According to PET-OMAD-S (machine-learned potential), LaLuNb2S8 (space group I-4) (remark: doubtful: the cell and its end members may not have kept one structure) has a mixing energy relative to LaNbS₄ and LuNbS₄ in the I41/a structure of 10.07 meV/atom.